DFT results

Within r²SCAN+rVV10, the reaction OH(surface) + HF(g) → F(surface) + H2O(g) on rearranged form of hydroxylated hexagonal La2O3(0001), with OH, after replacing 10.0 OH per nm² by F (1.20 nm² cell) (remark: not checked against measurements; a rebuilt layer, which a real surface needn't reach) is found to have an integral reaction energy at this coverage, averaged from zero coverage of -0.79 eV and an average reaction energy from 7.5 per nm² to this coverage of -0.68 eV.

Within RPBE//r²SCAN+rVV10, the reaction Cl(g) → Cl(surface) on aluminum (110) surface, bare before adsorption, with 2.2 × 10¹⁴ Cl atoms/cm² adsorbed (0.90 nm² cell) (remark: r2SCAN+rVV10 missed its lab check) is found to have an integral reaction energy at this coverage, averaged from zero coverage of -3.44 eV.

The reaction OH(surface) + HCl(g) → Cl(surface) + H2O(g) on amorphous HfO2 with 6.7 OH per nm², after replacing 6.7 OH per nm² by Cl (1.20 nm² cell) was studied in rev-vdW-DF2//r²SCAN+rVV10 (remark: not checked against measurements; a rebuilt layer, which a real surface needn't reach; one patch of a glass that a learned potential made), where its integral reaction energy at this coverage, averaged from zero coverage equals -0.07 eV and its average reaction energy from 5.0 per nm² to this coverage equals 0.41 eV.

Within RPA@PBEsol//r²SCAN+rVV10, the reaction NH2(surface) + HBr(g) → Br(surface) + NH3(g) on AlN(0001), with NH2 on three in four of the top Al atoms and NH3 on the rest, after replacing 9.0 NH2 per nm² by Br (1.00 nm² cell) (remark: not checked against measurements; a rebuilt layer, which a real surface needn't reach; the polar slab has an unscreened field) is found to have an integral reaction energy at this coverage, averaged from zero coverage of -0.42 eV.

The reaction HI(g) → I(surface) + 1/2 H2(g) on initially bare NiSi(010), in the setting Pnma, whose b is the shortest axis, after adsorbing 0.9 I per nm² (1.13 nm² cell) was studied in rev-vdW-DF2//r²SCAN+rVV10 (remark: not checked against measurements; the starting surface has a lower form), where its integral reaction energy at this coverage, averaged from zero coverage equals -1.60 eV.

Within RPBE//r²SCAN+rVV10, the reaction H(g) → H(surface) on silicon (111) surface, initially bare with a (2×2) adatom and rest-atom structure, with 10.4 × 10¹⁴ H atoms/cm² adsorbed (1.53 nm² cell) (remark: r2SCAN+rVV10 missed its lab check on metals; a rebuilt layer, which a real surface needn't reach) is found to have an integral reaction energy at this coverage, averaged from zero coverage of -2.92 eV.

The reaction H(g) → H(surface) on platinum (111) surface, bare before adsorption, with 15.0 × 10¹⁴ H atoms/cm² adsorbed (0.80 nm² cell) was studied in rev-vdW-DF2//r²SCAN+rVV10 (remark: r2SCAN+rVV10 missed its lab check; a rebuilt layer, which a real surface needn't reach; r2SCAN+rVV10's magnetism here may be an artefact), where its integral reaction energy at this coverage, averaged from zero coverage equals -2.82 eV.

Within rev-vdW-DF2//r²SCAN+rVV10, the reaction HBr(g) → Br(surface) + 1/2 H2(g) on iridium (111) surface, bare before adsorption, with 3.9 × 10¹⁴ Br atoms/cm² adsorbed (0.76 nm² cell) (remark: r2SCAN+rVV10 missed its lab check) is found to have an integral reaction energy at this coverage, averaged from zero coverage of -1.29 eV.

The reaction Cl(g) → Cl(surface) on RuAl(110) slab, initially bare, with Cl surface coverage of 16.0 atoms per square nanometre (1.00 nm² cell) was studied in RPBE//r²SCAN+rVV10 (remark: r2SCAN+rVV10 missed its lab check; a rebuilt layer, which a real surface needn't reach; r2SCAN+rVV10's magnetism here may be an artefact), where its integral reaction energy at this coverage, averaged from zero coverage equals -2.60 eV.

Within r²SCAN+rVV10, the reaction HCl(g) → Cl(surface) + 1/2 H2(g) on copper (111) surface, bare before adsorption, with 9.1 × 10¹⁴ Cl atoms/cm² adsorbed (0.66 nm² cell) (remark: this method missed its lab check) is found to have an integral reaction energy at this coverage, averaged from zero coverage of -0.97 eV.

The reaction 1/2 O2(g) → O(surface) on slab of Si$_{0.5}$Ge$_{0.5}$(100)-(2×1) with each dimer atom's dangling bond saturated by one Cl and a further 0.8 O atoms adsorbed per nm² (1.23 nm² cell) was studied in RPBE//r²SCAN+rVV10 (remark: r2SCAN+rVV10 missed its lab check on metals; a rebuilt layer, which a real surface needn't reach; one random arrangement of the alloy), where its integral reaction energy at this coverage, averaged from zero coverage equals -3.00 eV.

The reaction HCl(g) → HCl(surface, split or whole) on HCl-modified hydroxylated α-quartz SiO$_2$(0001), starting from 9.7 geminal silanols per nm² and adsorbing 5.6 HCl per nm² (1.44 nm² cell) was studied in rev-vdW-DF2//r²SCAN+rVV10 (remark: not checked against measurements), where its integral reaction energy at this coverage, averaged from zero coverage equals -0.30 eV and its average reaction energy from 4.2 per nm² to this coverage equals -0.21 eV.